First-principles data

Formula  Case  Functional  Remark  Result
pristine NiAl(110)  Ta atom (bonded to 5 F, and to Ni of the surface) of intact adsorbed TaF5, at a coverage of 1.08/nm²  r2SCAN ΔSCF on r2SCAN+rVV10 geometries  not checked against measurements; less sure for a transition metal in a compound  XPS chemical shift of Ta 4f7/2 vs. Ta bonded to 5 F in TaF₅(g) (adsorbate-free surface work function added) -5.32 eV; Ta 4f7/2 BE shift due to initial-state effects, relative to Ta with bonds to 5 F in TaF₅ vapor, with the adsorbate-free surface's WF added -1.05 eV; screening contribution to the Ta 4f7/2 binding energy shift with respect to Ta bound to 5 F in gaseous TaF₅, with the work function of the adsorbate-free surface added -4.27 eV
distorted, bare (100) slab of cubic TaN  surface Ta atom (bonded to 4 N, and to O of the adsorbate; level with the adsorbate-free surface's top heavy atom) beside reacted O3 (split into 3 × O (on Ta)), at a coverage of 0.65/nm²  r2SCAN ΔSCF on r2SCAN+rVV10 geometries  its lab check passed, but had no case like this; the thin slab distorts; the surface is metastable, as it has a lower form; the slab is probably too thin, so it may be 0.4 eV off; other products may be lower  Ta 4f7/2 CLS relative to the substrate component 0.41 eV; initial-state component of the Ta 4f7/2 binding energy shift with respect to the substrate line -0.42 eV; final-state component of the Ta 4f7/2 CLS (referenced to the substrate line) 0.83 eV
clean Ru(0001)  Ta atom (bonded to 5 Cl, and to 3 Ru of the surface) of intact adsorbed TaCl5, at a coverage of 0.99/nm²  r2SCAN ΔSCF on r2SCAN+rVV10 geometries  not checked against measurements; less sure for a transition metal in a compound  XPS chemical shift of Ta 4f7/2 vs. Ta bonded to 5 Cl in TaCl₅(g) (adsorbate-free surface work function added) -4.72 eV; Ta 4f7/2 BE shift due to initial-state effects, relative to Ta with bonds to 5 Cl in TaCl₅ vapor, with the adsorbate-free surface's WF added -1.43 eV; screening contribution to the Ta 4f7/2 binding energy shift with respect to Ta bound to 5 Cl in gaseous TaCl₅, with the work function of the adsorbate-free surface added -3.29 eV
clean Rh(111)  Ta atom (in C8H24N4Ta; bonded to 4 N, and to Rh of the surface) of reacted Ta(NMe2)5 (split into C8H24N4Ta (on Rh) and C2H6N (on Rh)), at a coverage of 1.01/nm²  RPBE ΔSCF on r2SCAN+rVV10 geometries  not checked against measurements; other products may be lower; less sure for a transition metal in a compound  core-level Ta 4f7/2 binding-energy shift (relative to Ta bonded to 5 N in gaseous Ta(NMe2)5, after adding the adsorbate-free surface's work function) -0.19 eV
low-cristobalite SiO₂ (101) facet terminated by single silanols at 4.9/nm²  Ta atom (bonded to 5 O, and to O of the surface) of intact adsorbed Ta(OEt)5, at a coverage of 0.61/nm²  PBEsol ΔSCF on r2SCAN+rVV10 geometries  not checked against measurements; less sure for a transition metal in a compound  core-level Ta 4f7/2 binding-energy shift (relative to Ta bonded to 5 O in gaseous Ta(OEt)5) 0.21 eV
Si(100)-(2×1) with the dangling bond of every dimer atom saturated by one H  Ta atom (bonded to H and 5 Cl) of intact adsorbed TaCl5, at a coverage of 0.85/nm²  HSE06 ΔSCF on r2SCAN+rVV10 geometries  not checked against measurements; less sure, as electrons probably drifted into a level that the hole pulls down; less sure for a transition metal in a compound  Ta 4f7/2 binding energy shift relative to Ta bonded to 5 Cl in gas-phase TaCl₅ -2.20 eV
clean Cu(111)  Ta atom (bonded to 5 F, and to Cu of the surface) of intact adsorbed TaF5, at a coverage of 1.14/nm²  RPBE ΔSCF on r2SCAN+rVV10 geometries  not checked against measurements; less sure for a transition metal in a compound  XPS chemical shift of Ta 4f7/2 vs. Ta bonded to 5 F in TaF₅(g) (adsorbate-free surface work function added) -4.27 eV
OH-terminated amorphous InGaZnO₄ (6.9 OH nm⁻²)  Ta atom (bonded to 5 N, and to O of the surface) of intact adsorbed Ta(NMe2)5, at a coverage of 0.86/nm²  r2SCAN ΔSCF on r2SCAN+rVV10 geometries  not checked against measurements; one small patch, and a learned potential made the glass; the surface is metastable, as it has a lower form; at best metastable, as a reacted form is lower; less sure for a transition metal in a compound  core-level Ta 4f7/2 binding-energy shift (relative to Ta bonded to 5 N in gaseous Ta(NMe2)5) 0.17 eV; initial-state part of the Ta 4f7/2 shift (relative to Ta bonded to 5 N in gaseous Ta(NMe2)5) 1.04 eV; final-state (screening) part of the Ta 4f7/2 shift (relative to Ta bonded to 5 N in gaseous Ta(NMe2)5) -0.87 eV
NH₂/NH-terminated β-Si₃N₄(0001) with 6.0 NH₂ nm⁻² and 6.0 NH nm⁻²  Ta atom (in Cl3H2NTa; bonded to N and 3 Cl, and to N of the surface) of the adsorbed product of the step N-TaCl4* + NH3 → N-TaCl3(NH2)* + HCl (earlier: TaCl5 binds at N-H and loses Cl as HCl), at a coverage of 0.67/nm²  PBEsol ΔSCF on r2SCAN+rVV10 geometries  not checked against measurements; the product may have lower forms; less sure for a transition metal in a compound  Ta 4f7/2 binding energy shift relative to Ta bonded to 5 Cl in gas-phase TaCl₅ -4.56 eV
bare C54-phase TiSi₂(001)  Ta atom (in C8H24N4Ta; bonded to 4 N, and to 2 Si of the surface) of reacted Ta(NMe2)5 (split into C8H24N4Ta (on Si and Ti) and C2H6N (on Ti)), at a coverage of 0.64/nm²  RPBE ΔSCF on r2SCAN+rVV10 geometries  not checked against measurements; the thin slab distorts; the surface is metastable, as it has a lower form; other products may be lower; less sure for a transition metal in a compound  core-level Ta 4f7/2 binding-energy shift (relative to Ta bonded to 5 N in gaseous Ta(NMe2)5, after adding the adsorbate-free surface's work function) -1.89 eV
hydroxylated monoclinic HfO₂(-111) surface (2.3 terminal OH/nm², 2.3 bridging OH/nm²)  Ta atom (in Cl4Ta; bonded to 4 Cl, and to 2 O of the surface) of the adsorbed product of the step O-H* + TaCl5 → O-TaCl4* + HCl, at a coverage of 0.76/nm²  HSE06 ΔSCF on r2SCAN+rVV10 geometries  not checked against measurements; the product may have lower forms; less sure for a transition metal in a compound  Ta 4f7/2 binding energy shift relative to Ta bonded to 5 Cl in gas-phase TaCl₅ -2.27 eV
gaseous (tert-butylimido)tris(diethylamido)tantalum (Ta(NtBu)(NEt2)3)  Ta atom (bonded to 4 N), gas phase, single molecule  HSE06 ΔSCF on r2SCAN+rVV10 geometries  its lab check passed, but lacked some of these elements; less sure for a transition metal in a compound  Ta 4f7/2 binding energy shift relative to Ta bonded to 5 Cl in gas-phase TaCl₅ -5.12 eV
clean Ir(111)  Ta atom (in Cl4Ta; bonded to 4 Cl, and to 3 Ir of the surface) of the adsorbed product of the step TaCl5 → TaCl4* + Cl*, at a coverage of 0.98/nm²  PBEsol ΔSCF on r2SCAN+rVV10 geometries  not checked against measurements; the product may have lower forms; less sure for a transition metal in a compound  XPS chemical shift of Ta 4f7/2 vs. Ta bonded to 5 Cl in TaCl₅(g) (adsorbate-free surface work function added) -3.47 eV
bare Mo(110)  Ta atom (bonded to 5 Cl, and to 2 Mo of the surface) of intact adsorbed TaCl5, coverage 0.89 per nm²  RPBE ΔSCF on r2SCAN+rVV10 geometries  not checked against measurements; at best metastable, as a reacted form is lower; less sure for a transition metal in a compound  XPS chemical shift of Ta 4f7/2 vs. Ta bonded to 5 Cl in TaCl₅(g) (adsorbate-free surface work function added) -5.34 eV
clean α-Al₂O₃(0001) slab  Ta atom (in C8H24N4Ta; bonded to 4 N, and to O of the surface) of reacted Ta(NMe2)5 (split into C8H24N4Ta (on Al and O) and C2H6N (on Al)), at a coverage of 0.73/nm²  PBEsol ΔSCF on r2SCAN+rVV10 geometries  not checked against measurements; other products may be lower; less sure, as electrons probably drifted into a level that the hole pulls down; less sure for a transition metal in a compound  core-level Ta 4f7/2 binding-energy shift (relative to Ta bonded to 5 N in gaseous Ta(NMe2)5) 1.56 eV
pristine RuAl(110)  Ta atom (in Cl4Ta; bonded to 4 Cl, and to 2 Ru and 2 Al of the surface) of reacted TaCl5 (split into Cl4Ta (on Al and Ru) and Cl (on Al and Ru)), at a coverage of 1.00/nm²  PBEsol ΔSCF on r2SCAN+rVV10 geometries  not checked against measurements; other products may be lower; less sure for a transition metal in a compound  XPS chemical shift of Ta 4f7/2 vs. Ta bonded to 5 Cl in TaCl₅(g) (adsorbate-free surface work function added) -4.46 eV
bare W(110)  Ta atom (in Cl4Ta; bonded to 4 Cl, and to 4 W of the surface) of reacted TaCl5 (split into Cl4Ta (on W) and Cl (on W)), coverage 0.88 per nm²  RPBE ΔSCF on r2SCAN+rVV10 geometries  not checked against measurements; other products may be lower; less sure for a transition metal in a compound  XPS chemical shift of Ta 4f7/2 vs. Ta bonded to 5 Cl in TaCl₅(g) (adsorbate-free surface work function added) -5.10 eV
pristine TaC(100)  surface Ta atom (bonded to 5 C; 0.2 Å below the surface's top heavy atom; one of 13 alike)  PBEsol ΔSCF on r2SCAN+rVV10 geometries  its lab check passed, but had no case like this  Ta 4f7/2 CLS relative to the substrate component -0.11 eV